* LaGd2Pt2 (space group R-3): r2SCAN meta-GGA G 18 GPa, tensile modulus 49 GPa
* YPtGe (space group I41md): r2SCAN meta-GGA mass density 9.46 g/cm³, formation energy ΔE_cp relative to the most competing phases 75 meV atom⁻¹, cohesive energy per atom 5.72 eV per atom, total density of states (TDOS) at E_F 0.49 per eV per atom
* LiUSbO6 (space group R3): r2SCAN meta-GGA bulk elastic modulus 91 GPa
* Na2LiRhH4 (space group I4/mmm): PBE0 calculated smallest direct band-gap energy E_g,dir 1.40 eV, mass density 3.06 g/cm³